1. hexagonal lanthanum oxide, Hf_La-V_La, -2 charge state, on the oxygen site with 4 lanthanum neighbors between 2.37 and 2.45 Å: DFT-r2SCAN (remark: such values missed their lab check) initial-state O 1s binding-energy shift from the perfect crystal (one atom 3.5 Å from the defect's centre, the higher in value of 2 sorts there) 0.14 eV, initial-state O 1s binding-energy shift from the perfect crystal (one atom 3.8 Å from the defect's centre) -0.40 eV, initial-state O 1s binding-energy shift from the perfect crystal (one atom 3.9 Å from the defect's centre) -0.49 eV, initial-state O 1s binding-energy shift from the perfect crystal (one atom 4.0 Å from the defect's centre) 0.03 eV, initial-state O 1s binding-energy shift from the perfect crystal (one atom 4.8 Å from the defect's centre) -0.23 eV, initial-state O 1s binding-energy shift from the perfect crystal (one atom 4.9 Å from the defect's centre) -0.42 eV
2. N dangling bond (backed by three Si) near the interface of Si3N4 on Si(111), 5.2 Å into the amorphous Si3N4 from interface 1, total charge 0, reaction: N-H → bare N + H on a nearby anion: DFT-r2SCAN (remark: one path at one site in one model; only H's modes are counted; not checked against measurements) zero-point correction to the forward barrier (with hydrogen) -0.154 eV, zero-point correction to the forward barrier (with deuterium) -0.109 eV, zero-point correction to the reverse barrier (with hydrogen) -0.145 eV, zero-point correction to the reverse barrier (with deuterium) -0.102 eV, zero-point correction to the reaction energy (with hydrogen) -0.009 eV, zero-point correction to the reaction energy (with deuterium) -0.007 eV
3. GaAlSb2 (P-4m2), Ca on Al's site, an ordered alloy: r2SCAN+rVV10 unpaired electrons (charge 0) 1, unpaired electrons (charge -1) 0.0, local moment on the Ca atom (charge 0, in its PAW sphere) 0.01 μB
4. gallium phosphide (GaP) (F-43m, #216), recoiling Ga atom, PKA bonded to 4 P, 144-atom supercell, T = 0 K, recoil about 3° off [100] and 53° from the direction to a bonded neighbor, impact parameter 1.8 Å with the P atom 4.2 Å ahead, single trajectory at a PKA energy of 18.8 eV: HSE06 on r2SCAN geometries (remark: not checked against measurements) potential energy over the perfect crystal's (at the trajectory's highest frame) 14.20 eV
5. tetragonal rutile tin dioxide, Ca_Sn, total magnetic moment 1 μB for q = -1 and 0 μB for q = -2: HISS + one-dimensional multiphonon theory with HSE06 coupling (remark: from an extrapolated curve; near or past the s-wave limit, so it only shows fast capture; such values missed their lab check badly, and real capture can be far faster) direct multiphonon capture cross-section at 300 K (hole capture at charge -2) 6.5e-13 cm²
6. molybdenum (Mo) (Im-3m, #229), randomly placed I atoms on Mo sites, mean over directions with stationary atoms, 3.0 defects for every 100 sites of the host lattice: PBEsol + Kubo-Greenwood residual resistivity 26.7 μΩ cm, residual resistivity per defect concentration 8.9 μΩ cm per % of sites
7. CNTi2 (I4_1/amd, #141), Ni_Ti, ordered alloy: DFT-r2SCAN (remark: not checked against measurements) solution energy (against bulk Ni and bulk Ti) 4.67 eV
8. monoclinic HfO2 (P21/c), interstitial Ti, charge 0, atom: Ti with 6 O at 2.05 to 2.62 Å and 3 Hf at 2.49 to 2.84 Å, part of the defect: HSE06 ΔSCF on r2SCAN geometries (remark: such values missed their lab check, which had only other elements; the ground state's spin is unsure) core-level Ti 2p binding-energy shift (relative to Ti on Hf's site at charge 0) -6.99 eV
9. nickel monosilicide (NiSi) (Pnma, #62), randomly placed Ru atoms on Ni sites, 3.1 defects per 100 lattice sites, i.e. 6% of the Ni sublattice: DFT-PBEsol root-mean-square displacement of the atoms from their lattice sites 0.05 Å, largest principal strain against the perfect crystal at equal volume (in any cell, uncertain by up to 2 points) 1.9 %
10. isolated W adatom on Pt(111) under 1.5% biaxial tensile strain: transition-state theory on RPBE with PBEsol's prefactor (remark: not checked against measurements; the prefactor is assumed, and may be tenfold off) rate per path of exchange with a surface atom (25 °C) 11000 s⁻¹, rate per path of exchange with a surface atom (100 °C) 590000 s⁻¹, rate per path of exchange with a surface atom (250 °C) 5.4e+07 s⁻¹, rate per path of exchange with a surface atom (400 °C) 6.6e+08 s⁻¹
11. 4H-SiC(0001) with a monolayer of OH (one on each top Si site), C atom (bonded to 3 H and N; one of 8 alike) of intact adsorbed Zr(NMe2)4, surface concentration Γ = 1.02 nm⁻²: r2SCAN ΔSCF on r2SCAN+rVV10 geometries (remark: not checked against measurements; an idealized termination; at best metastable, as a reacted form is lower) core-level C 1s binding-energy shift (relative to C bonded to 3 H and N in gaseous Zr(NMe2)4, a mean over 8 such atoms) -0.61 eV, initial-state part of the C 1s shift (relative to C bonded to 3 H and N in gaseous Zr(NMe2)4, a mean over 8 such atoms) 0.47 eV, final-state (screening) part of the C 1s shift (relative to C bonded to 3 H and N in gaseous Zr(NMe2)4, a mean over 8 such atoms) -1.08 eV
12. shorted capacitor of polar (Pca21) Hf0.5Zr0.5O2 (001) on Ti-ended TiN(111) and under Ir(111), 8 cation planes thick, ordered alloy, rock-salt TiN and fcc Ir strained to fit the film, abrupt single-domain model, polarization counted from cubic fluorite, polarized away from the top interface, planes counted from the interface that the polarization points away from: r2SCAN+rVV10 (remark: not checked against measurements; the top electrode is strained by up to 6.9%; the film became distorted at an interface) mean cation Bader charge in cation plane 7 2.55 e, mean cation Bader charge in cation plane 8 2.00 e
13. zinc-blende ZnTe, Sb_Te, defect charge -1, concentration 1e20 cm⁻³, carrier-phonon scattering not included: PBEsol (partly with r2SCAN force constants) + T-matrix and Boltzmann transport (remark: the same calculation in r2SCAN missed its lab check on dopants that give free carriers; the change in the bonds probably reaches beyond the atoms calculated) lattice thermal conductivity at 300 K (with only the defect's mass change) 21.6 W/(m K)
14. a Ge vacancy near the interface of HfO2/SiO2 on Si0.75Ge0.25(001) strained to Si, 1.7 Å into the Si0.75Ge0.25 from interface 4, the lower (001) face of Si0.75Ge0.25 against SiO2, at a site bonded to 4 Si: DFT-HSE06 (remark: one site in one model; the defect moves or rebonds away from this site; includes a wider rearrangement of the stack; its rebonding leaves an atom further out short of a bond; not converged with the cell's size; this method missed its lab check) effective correlation energy U (charge +1) -0.81 eV
15. Al(CH3)2Cl adsorbed on the mixed aluminum/rhodium-terminated (110) face of RhAl already covered with 7.9 CH3 species per square nanometer, simulation cell of 1.01 nm² in the surface plane: rev-vdW-DF2 (remark: this method missed its lab check on clean surfaces) adsorption energy (negative if bound) -0.59 eV
16. bare InP(110), recoil ejection of In from the surface, kick 25° from the outward normal at a random open azimuth to the In atom, which has 3 In-P bonds to the surface and lies 0.64 Å below the highest atom, 1.47 nm² cell at 0 K: RPBE on r2SCAN geometries (remark: not checked against measurements) frozen-atom removal energy (to take neutral In far away with every atom frozen) 5.15 eV